Task: estimate the PBE result for CoNi2Cu in P-6m2.
Answer: magnetic moment 0.72 μB/atom

Task: estimate the PBEsol result for FePt2Cu in Pmmm (+2% uniaxial strain along [010], other dimensions held).
Answer: magnetic moment 0.00 μB/atom

Q: What does LDA give for Fe₂Co₃Ni₃ in P4̄m2 ((001) in-plane biaxial strain of +0.5%)?
A: The magnetic moment is 1.42 μB/atom.

Q: What does r²SCAN give for Zr₂V₃C₂N₃ in I4mm (at the lattice parameters of Zr₂Nb₃C₂N₃)?
A: The magnetic moment is 0.43 μB/atom.

Q: What does PBE+U give for CoRu₂P₂O₁₀ in P2₁/c?
A: The magnetic moment is 0.00 μB/atom.

Task: estimate the PBE+U result for rock salt NdSe in Fm3̄m.
Answer: magnetic moment 1.60 μB/atom

Q: What does r²SCAN give for Fe₂PtNi₅ in P4/mmm?
A: The magnetic moment is 1.30 μB/atom.

Task: estimate the PBE result for Mn₃FeSi₄ in R3 (uniaxial strain ε = -1% along [0001]).
Answer: magnetic moment 0.37 μB/atom

Q: What does RPBE give for Mn₂AuZn in P4/mmm (remark: not the ground state)?
A: The magnetic moment is 1.91 μB/atom.

Task: estimate the WC result for austenitic Ni₂MnGa.
Answer: magnetic moment 0.99 μB/atom
Experiment gives Ni2MnGa (Fm-3m) a saturation moment per atom of 1.05 μB.

Task: estimate the PBE result for Nb₆Fe₈Zn₁₅ in Fm3̄m.
Answer: magnetic moment 0.34 μB/atom

Task: estimate the r²SCAN result for fcc Co (uniaxial strain ε = +1.5% along [111]).
Answer: magnetic moment 1.86 μB/atom
In the lab, unstrained Co (fcc, Fm-3m) shows a saturation moment per atom of 1.7 μB (approximate value).